{"compound": "Ru2PtCuAl", "space_group": "I4mm", "method": "SevenNet-l3i5 (machine-learned potential)", "polycrystalline shear modulus in the Voigt-Reuss-Hill approximation [GPa]": 69.30, "aggregate Young's modulus Y (VRH) [GPa]": 192.4, "elastic constant C11 [GPa]": 349.6, "elastic constant C12 [GPa]": 271.6, "elastic constant C13 [GPa]": 253.1, "elastic constant C33 [GPa]": 327.2}
{"compound": "zinc-blende AlP", "space_group": "F-43m", "method": "optB86b-vdW", "polycrystalline shear modulus in the Voigt-Reuss-Hill approximation [GPa]": 46.96, "aggregate Young's modulus Y (VRH) [GPa]": 119.0, "elastic constant C11 [GPa]": 127.4, "elastic constant C12 [GPa]": 64.18, "elastic constant C44 [GPa]": 61.23}
{"compound": "Ag2CuAl", "space_group": "P4/mmm, tetragonal", "method": "EAM (force field)", "polycrystalline shear modulus in the Voigt-Reuss-Hill approximation [GPa]": 40.54, "aggregate Young's modulus Y (VRH) [GPa]": 109.6, "elastic constant C11 [GPa]": 155.3, "elastic constant C12 [GPa]": 105.7, "elastic constant C13 [GPa]": 106.5, "elastic constant C33 [GPa]": 156.6}
{"compound": "Al2TaBiO8", "space_group": "P2, monoclinic", "method": "PET-OMAD-S (machine-learned potential)", "polycrystalline shear modulus in the Voigt-Reuss-Hill approximation [GPa]": 86.91, "aggregate Young's modulus Y (VRH) [GPa]": 225.3, "Poisson's ratio from the Hill-averaged bulk and shear moduli": 0.296, "longitudinal sound velocity vl (polycrystalline) [km s⁻¹]": 6.296, "vt (polycrystal) [km s⁻¹]": 3.386, "Debye temperature ΘD from the average sound velocity [K]": 515.0}
{"compound": "PbHg2ZnTe4", "space_group": "Aem2", "method": "MACE-MPA-0 (machine-learned potential)", "polycrystalline shear modulus in the Voigt-Reuss-Hill approximation [GPa]": 2.94, "aggregate Young's modulus Y (VRH) [GPa]": 8.56, "max. Γ phonon freq. (computed cell) [cm-1]": 147.5, "E − E(Pmm2 ordering) [meV atom⁻¹]": 11.93}
{"compound": "MgMnSe2", "space_group": "P-4m2", "method": "GGA-PBE", "polycrystalline shear modulus in the Voigt-Reuss-Hill approximation [GPa]": 14.95, "aggregate Young's modulus Y (VRH) [GPa]": 40.52, "max. Γ phonon freq. (computed cell) [cm-1]": 279.5, "largest local magnetic moment (spin contribution) [μB]": 4.075, "Poisson's ratio from the Hill-averaged bulk and shear moduli": 0.355, "longitudinal sound velocity vl (polycrystalline) [km s⁻¹]": 4.170}
{"compound": "Ag2PdSn", "space_group": "Pm, monoclinic", "method": "SevenNet-0 (machine-learned potential)", "polycrystalline shear modulus in the Voigt-Reuss-Hill approximation [GPa]": 14.09, "aggregate Young's modulus Y (VRH) [GPa]": 39.87, "Poisson's ratio from the Hill-averaged bulk and shear moduli": 0.415, "longitudinal sound velocity vl (polycrystalline) [km s⁻¹]": 3.119, "vt (polycrystal) [km s⁻¹]": 1.191, "Debye temperature ΘD from the average sound velocity [K]": 152.3}
{"compound": "AlTa5C6", "space_group": "P-3m1, trigonal", "method": "PET-OMat-S (machine-learned potential)", "polycrystalline shear modulus in the Voigt-Reuss-Hill approximation [GPa]": 165.2, "aggregate Young's modulus Y (VRH) [GPa]": 416.4, "elastic constant C11 [GPa]": 517.7, "elastic constant C12 [GPa]": 175.3, "elastic constant C13 [GPa]": 180.7, "elastic constant C33 [GPa]": 501.2}